Calculated properties

MgSi2 (#166)
functional: r²SCAN
remark: doubtful
mean density of states in a window of roughly ±0.4 eV centred on EF: 0.256 states/eV per atom

WTa (#10), (010) surface plane, 15.9 Å thick
functional: GGA-PBEsol
mean density of states in a window of roughly ±0.2 eV centred on EF: 0.823 states/eV per atom

AlGa2SbAs2 (#44), (100) surface plane, 6.2 Å thick
functional: revTPSS
remark: doubtful
WF: 4.82 eV

NaCl-type SnSe, (110) surface plane, 18.9 Å thick
functional: r²SCAN+rVV10
WF: 4.24 eV
experiment: SnSe (Pnma): work function = 3.9 eV

NbSSe (P63mc)
functional: GGA-PBE
remark: doubtful: it includes the strain energy of another functional's geometry
E_form: -0.93 eV atom⁻¹

InSc2YN4 (#119)
functional: GGA-PBEsol
computed minimum direct band gap: 0.682 eV

NaIO2F2 (#63), Hg incorporated on the Na sublattice (Hg_Na), 1/4 substitution
functional: GGA-PBEsol
largest on-site spin moment: 0.409 μB

baddeleyite (ZrO2), (010) surface plane, 7.8 Å thick
functional: GGA-PBE
electron affinity χ: 1.62 eV
experiment: ZrO2 (phase not stated): electron affinity = 2.5 eV